DFT results

r2SCAN+rVV10 run on Gd4SiCl6 (Pbam) finished: mean Bader charge (Gd) = 1.70 e, mean Bader charge (Si) = -2.12 e, mean Bader charge (Cl) = -0.78 e